DFT results

[hybrid DFT (HSE06)] diamond (C), (Sn_{C}–N_{C}) defect complex, charge 0, spin 1/2, about Cs symmetry, nucleus: C with 4 C at 1.53 to 1.55 Å, 2.34 Å from the atom with the most spin, mean of 2 alike: smallest-magnitude principal value of the ¹³C hyperfine tensor = 37.4 MHz, ¹³C hyperfine tensor eigenvalue with the second-largest absolute value = 37.7 MHz, ¹³C hyperfine tensor eigenvalue with the largest absolute value = 48.5 MHz, core-polarization contribution to the ¹³C isotropic hyperfine coupling constant = -2.76 MHz
[hybrid DFT (HSE06)] 4H-SiC, (Si_{C}–C_{Si}) defect complex, 4H polytype, charge +1, spin 1/2, on the hexagonal site of C and the quasi-cubic site of Si, about Cs symmetry, nucleus: C with 4 Si at 1.85 to 1.90 Å, 3.2 Å from the atom with the most spin, mean of 2 alike: smallest-magnitude principal value of the ¹³C hyperfine tensor = 1.37 MHz, ¹³C hyperfine tensor eigenvalue with the second-largest absolute value = 1.78 MHz, ¹³C hyperfine tensor eigenvalue with the largest absolute value = 10.6 MHz, core-polarization contribution to the ¹³C isotropic hyperfine coupling constant = -3.09 MHz